Computed values

DFT-PBEsol predicts that Ga substituting for Sn in a sheet of HfMoSn2Se8 (1 in 6) (remark: doubtful: the cells may differ in a second way, such as a distortion that only some of them made, so their differences needn't come from the stated change) has a density of states N(E) averaged over approximately E_F ± 0.4 eV of 0.400 states/eV per atom. HSEsol predicts that a thin (0001)-oriented layer of V-Mo compound V4Mo (around 9 Å thick, {111} surface in the parent cubic setting, substitutional Ta on the outermost V sites) has a density of states N(E) averaged over approximately E_F ± 0.2 eV of 1.026 states/eV per atom. DFT-HSE06 predicts that the (100) surface plane of LuCoO3 perovskite (10.8 Å slab) has a calculated direct band gap of 2.787 eV. HISS predicts that the (100) surface plane of Ca-Sc-Zn compound CaSc2Zn9 (No. 12) (8.5 Å slab) has a calculated bandgap of 0.0 eV. DFT-PBEsol predicts that F_{O} (site 3 of 3) in Hf3VO8 (hafnium vanadium oxide) (No. 12) (on 1 of 32 sublattice sites) has a density of states N(E) averaged over approximately E_F ± 0.4 eV of 0.297 states/eV per atom, a spin polarisation near the Fermi level of 99.45 %, a net μ_spin per cell of 5 μB and a largest atomic spin magnetic moment of 1.123 μB. DFT-PBEsol gives Ni_{V} in spinel Mg2VO4 (on 1 of 4 sublattice sites) a lattice constant a of 8.341 Å, a ⟨d⟩ from the doped site to its 4 NNs of 1.925 Å and a relative change in volume per atom of 0.476 %. DFT-r2SCAN gives Rh_{Ge}⁰ in Sr2RuRhGe2 (strontium ruthenium rhodium germanide) (No. 115) (24-atom cell, chemical potentials of the pure elements) a ΔE_f of 2.2 eV. PET-OMAD-S (machine-learned potential) predicts that Ga6Al2P5Sb3 (No. 160) has a polycrystalline shear modulus in the Voigt-Reuss-Hill approximation of 33.51 GPa, a Hill Young's modulus E_H of 85.74 GPa, a C11 of 110.5 GPa, a C12 of 42.15 GPa, a C13 of 36.44 GPa and a C33 of 132.9 GPa. r2SCAN+SOC gives a neutral Ti interstitial in Ti4Zr2C5 (R-3m) (33-atom cell) a density of states N(E) averaged over approximately E_F ± 0.4 eV of 0.508 states/eV per atom. DFT-r2SCAN predicts that the (10-10) surface plane of Y-Zr-Rh compound Y2ZrRh3 (No. 164) (12.2 Å slab) has a calculated bandgap of 0.0 eV. MS-B86bl predicts that the (100) surface of SrCuGa2Al (I-4m2) (8.4 Å film) (remark: doubtful: it includes the strain energy of another functional's geometry) has a surface energy σ of 1.0 J m⁻². optPBE-vdW gives the (001) surface plane of HfTi2V2N5 (hafnium titanium vanadium nitride) (No. 139) (10.6 Å slab) (remark: doubtful: it includes the strain energy of another functional's geometry) a surface energy σ of 1.3 J m⁻². MACE-MPA-0 (machine-learned potential) predicts that Ta2CoIrGe2 (tantalum cobalt iridium germanide) (No. 35) has a polycrystalline shear modulus in the Voigt-Reuss-Hill approximation of 47.35 GPa, a Hill Young's modulus E_H of 128.8 GPa, a max. Γ phonon freq. (computed cell) of 200.9 1/cm, a ΔH_mix relative to TaCoGe (P-43m) and TaIrGe (P-43m) of 24.45 meV atom⁻¹, a Hill-averaged Poisson ratio of 0.360 and a v_L (polycrystal) of 4.242 km s⁻¹. DFT-r2SCAN gives Hf3TiNi4Ga2Bi2 (No. 5) an enthalpy of formation of -0.5 eV atom⁻¹. DFT-PBEsol gives the (010) surface of BaAu2SnS4 (I222) (3.8 Å film) an ionization energy of 5.8 eV. DFT-PBEsol gives Al2MnWO8 (aluminum manganese tungsten oxide) (No. 65) a total magnetic moment per atom of 0.2 μ_B/atom. DFT-r2SCAN predicts that the (001) surface of Ta2Pd (P4/nmm) (9.3 Å film) has a work function Φ of 4.3 eV. DFT-HSE06 predicts that a thin (100)-oriented layer of Hf-Nb-Ag compound HfNbAg (thickness ~8 Å, Au replacing the outermost Ag atoms) has a work function Φ of 3.7 eV. PET-OMat-S (machine-learned potential) gives the (100) surface plane of Sc-Ru-Sn compound ScRu4Sn3 (No. 139) (6.7 Å slab) a surface energy σ of 1.5 J m⁻². DFT-HSE06 gives V_{S}⁰ in Li2MgGeS4 (No. 82) (32 atoms/cell) a mean outward displacement of first-shell atoms from the defect site of 0.069 Å and a maximum atomic displacement in the host lattice of 0.593 Å. HISS predicts that the (010) surface plane of V-Mo compound VMo2 (No. 11) (10.9 Å slab) has a work function Φ of 4.7 eV. DFT-HSE06 predicts that Se substituting for As (site 2 of 4) in Ga8P3As4Sb (Pm) (1 in 8) has a calculated widest DOS gap near the Fermi level E_F of 0.732 eV and a calculated HOMO-LUMO gap of 0.000 eV. DFT-HSE06 predicts that the Y-Ni-Zn compound Y2NiZn (No. 123) has a calculated bandgap of 0.0 eV. vdW-DF2 gives Ni substituting for Ir in BaIrO5 (P-1) (1 in 4) (remark: doubtful: it includes the strain energy of another functional's geometry) an energy of substitution of 3.1 eV. SG4 gives In_{Cu}⁰ in Au-Cu-In-Sn compound AuCuIn2Sn4 (No. 156) (32 atoms/cell) (remark: doubtful: the cell, or its vacuum, may be too small for this result) a density of states N(E) averaged over approximately E_F ± 0.4 eV of 0.416 states/eV per atom. DFT-HSE06 predicts that SrAuBiSe3 (strontium gold bismuth selenide) (No. 11) has a calculated bandgap of 0.0 eV. DFT-r2SCAN gives Sn_{Si} in D03 Fe3Si (on 1 of 8 sublattice sites) a density of states N(E) averaged over approximately E_F ± 0.4 eV of 0.750 states/eV per atom, a spin polarisation near the Fermi level of -45.29 % and a largest atomic spin magnetic moment of 2.698 μB. DFT-HSE06 gives the (100) surface plane of Au-In-Bi compound Au2In2Bi (No. 36) (8.6 Å slab) a calculated bandgap of 0.0 eV. MACE-MPA-0 (machine-learned potential) gives the Ta-Ru-Al compound Ta2Ru3Al (No. 123) a polycrystalline shear modulus in the Voigt-Reuss-Hill approximation of 93.41 GPa, a Hill Young's modulus E_H of 250.2 GPa, a C11 of 345.3 GPa, a C12 of 204.1 GPa, a C13 of 212.8 GPa and a C33 of 390.7 GPa. DFT-PBEsol predicts that the (110) surface of Heusler ZrNi2Ga (Fm-3m) (4.3 Å film) has a work function Φ of 3.8 eV. DFT-HSE06 gives the (100) surface of Sr2Cu3O5 (Cmmm) (5.8 Å film) a calculated bandgap of 0.0 eV. vdW-DF-C09 predicts that Te_{i}⁰ in ordered PdTe1.5Se0.5 (No. 4) (24-atom cell, chemical potentials of the pure elements) (remark: doubtful: it includes the strain energy of another functional's geometry) has a ΔE_f of 2.9 eV.